Calculated properties

the reaction SiH3CH3* → CH3* + SiH3* on Si-terminated NiSi2(111) precovered with 9.5 Cl per nm², 1.15 nm² cell by harmonic transition-state theory on rev-vdW-DF2 (remark: this method missed its lab check on clean surfaces' barriers; the barrier may be too high, as the path starts above the reactants' lowest state; the surface itself rearranges; the layer rearranges into a higher form than its reference, and a lower one may exist) → decadic logarithm of the reactive sticking coefficient at 300 °C in the absence of blocking by the layer -28.5
Pd diffusion in bulk hcp Ru by DFT (PBEsol) (remark: the same calculation in r2SCAN missed its lab check) → activation energy for migration of the Pd–vacancy pair on Ru sites 2.46 eV